compound; symmetry; system; method; remark; result
Al; Fm-3m, #225; Al vacancy at the intrinsic stacking fault on (111); r2SCAN (VASP); not checked against measurements; E_seg at the site nearest the fault plane, negative for binding -0.053 eV
SiC; P63mc; In on Si's site at the single Shockley stacking fault (4,2) on (0001), 6H polytype, Zhdanov numbers counted towards the Si face, charge -1; HSE06 on r2SCAN geometries; not checked against measurements; "dopant segregation energy at the site closest to the fault plane, taken from the side of the polar fault with the lower dopant energy, negative values meaning segregation is favored 0.018 eV; minimum segregation energy over sites near the planar fault, for the side of the polar fault on which the defect has the lower energy, negative if bound to the fault -0.046 eV"
Ag; Fm-3m, #225; C interstitial at the (111) ISF; RPBE on rescaled r2SCAN geometries (VASP); not checked against measurements; segregation energy at the lowest-energy site in the fault (negative = bound) -0.139 eV
Ru; P63/mmc, #194; Se replacing Ru at the coherent twin interface with (10-12) twin plane; RPBE on r2SCAN geometries; "not checked against measurements; the reference site may not be converged"; E_seg at the tighter in-plane site of the fault, negative for binding -1.021 eV
GaN; P63mc, #186; selenium replacing nitrogen at the prismatic stacking fault on the (11-20) plane, 1/2[1-101] shift, net charge +1 in units of the elementary charge; HSE06 on r2SCAN geometries; not checked against measurements; E_seg at the site nearest the fault plane, negative for binding -0.455 eV
TiSi2; Fddd; Nb on Ti's site at the stacking fault on (001), with a shift of 1/4[110], axes b < a < c; r2SCAN meta-GGA; not checked against measurements; E_seg at the site nearest the fault plane, negative for binding -0.052 eV
Ni-terminated δ-Ni2Si(100) with P substituted for one first-layer Ni atom; -; b < a < c setting; RPBE on rescaled rev-vdW-DF2 geometries; "the same calculation in rev-vdW-DF2 missed its lab check on pure metals; metastable, as the impurity lies lower away from the site"; energy change on moving the impurity to this site from an equivalent site 4.4 Å below the surface -2.31 eV
Pt; Fm-3m; S on Pt's site at the coherent twin boundary on (111); PBEsol on r2SCAN geometries; "not checked against measurements; a lower structure may be missing"; E_seg at the site nearest the fault plane, negative for binding -0.106 eV
Cu; Fm-3m; Zn on Cu's site at the top of the slip by 1/6[11-2] on (111); RPBE on r2SCAN geometries; not checked against measurements; E_seg at the site nearest the fault plane, negative for binding -0.026 eV
Rh; Fm-3m, #225; Mo_Rh at the (111) intrinsic stacking fault; r2SCAN meta-GGA; not checked against measurements; E_seg at the site nearest the fault plane, negative for binding -0.170 eV
RuAl; Pm-3m; Mn on Al's site at the antiphase boundary on (112), with a shift of 1/2[11-1], after sliding sideways from the ideal structure; RPBE on r2SCAN geometries; not checked against measurements; E_seg at the site nearest the fault plane, negative for binding -0.141 eV
Nb; Im-3m; Co on Nb's site at the top of the slip by 1/2[1-11] on (110); r2SCAN meta-GGA; not checked against measurements; "E_seg at the site nearest the fault plane, negative for binding 0.056 eV; E_seg at the most stable site near the fault, negative for binding 0.008 eV; Δγ per 1% of sites (dilute random solution estimate) 5.0 mJ/m²"
C; Fd-3m, #227; N replacing C at the coherent twin interface with (111) twin plane, net charge 0, dopant plus its carrier, as at high doping levels; r2SCAN meta-GGA; not checked against measurements; "E_seg at the site nearest the fault plane, negative for binding -0.051 eV; E_seg at the most stable site near the fault, negative for binding -0.116 eV"
W; Im-3m, #229; Nb replacing W at the coherent twin interface with (112) twin plane; r2SCAN meta-GGA; not checked against measurements; E_seg at the site nearest the fault plane, negative for binding 0.005 eV
ZnO; P63mc, #186; iodine replacing oxygen at the prismatic stacking fault on the (11-20) plane, 1/2[1-101] shift, net charge +1 in units of the elementary charge; PBEsol on r2SCAN geometries; not checked against measurements; E_seg at the site nearest the fault plane, negative for binding -0.583 eV
substitutional Ag on one Si site 2.7 Å below the Si-terminated IrSi(011) surface; -; b < a < c setting; rev-vdW-DF2; "this method missed its lab check on pure metals; reference state: a whole plane shifted sideways, so it may depend on the slab's size"; energy change on moving the impurity to this site from an equivalent site 4.5 Å below the surface 0.05 eV
GaAs; F-43m, #216; Be_Ga at the (111) intrinsic stacking fault, q = -1; HSE06 on r2SCAN geometries (VASP); "not checked against measurements; uncertain by about 0.005 eV from the potential step across the fault"; "dopant segregation energy at the site closest to the fault plane, taken from the side of the polar fault with the lower dopant energy, negative values meaning segregation is favored 0.038 eV; minimum segregation energy over sites near the planar fault, for the side of the polar fault on which the defect has the lower energy, negative if bound to the fault 0.015 eV"
substitutional I on one Al site 2.9 Å below the Al-terminated NiAl(100) surface; -; -; BEEF-vdW on rescaled rev-vdW-DF2 geometries; the same calculation in rev-vdW-DF2 missed its lab check on pure metals; energy change on moving the impurity to this site from an equivalent site 5.7 Å below the surface -0.31 eV
Ir; Fm-3m, #225; Be_Ir at the (111) intrinsic stacking fault; PBEsol on r2SCAN geometries; not checked against measurements; E_seg at the site nearest the fault plane, negative for binding -0.328 eV
Mo; Im-3m; Sb on Mo's site at the coherent twin boundary on (112); PBEsol on r2SCAN geometries; not checked against measurements; E_seg at the site nearest the fault plane, negative for binding -0.266 eV
GaSb; F-43m; Sb vacancy at the antiphase boundary on (110), charge +1; HSE06 on r2SCAN geometries (VASP); not checked against measurements; E_seg at the site nearest the fault plane, negative for binding -0.840 eV
Nb substituting for one Si atom in the top layer of the Co/Si-terminated CoSi(100) surface; -; -; r2SCAN+rVV10 on rescaled rev-vdW-DF2 geometries; "the same calculation in rev-vdW-DF2 missed its lab check on pure metals; the slab may have a lower magnetic state"; energy change on moving the impurity to this site from an equivalent site 4.4 Å below the surface -0.57 eV
InP; F-43m, #216; Zr replacing In at the coherent twin interface with (111) twin plane, rotation twin, q = +1; HSE06 on r2SCAN geometries (VASP); "not checked against measurements; uncertain by about 0.005 eV from the potential step across the fault"; dopant segregation energy at the site closest to the fault plane, taken from the side of the polar fault with the lower dopant energy, negative values meaning segregation is favored -0.041 eV
AlN; F-43m, #216; Sn_N at the (111) intrinsic stacking fault, q = -1; r2SCAN (VASP); "not checked against measurements; uncertain by about 0.02 eV from the potential step across the fault"; "dopant segregation energy at the site closest to the fault plane, taken from the side of the polar fault with the lower dopant energy, negative values meaning segregation is favored 0.602 eV; minimum segregation energy over sites near the planar fault, for the side of the polar fault on which the defect has the lower energy, negative if bound to the fault 0.144 eV"